{"compound": "rock-salt cadmium monosulfide (110)", "system": "9.5 Å thick film", "observed": "CdS (P63mc): work function = 5.01 eV", "method": "GGA-PBEsol", "work function φ [eV]": 5.01}
{"compound": "MoReS4", "space_group": "No. 12", "system": "two-dimensional structure, N = 2 layers", "method": "rev-vdW-DF2", "work function φ [eV]": 4.64}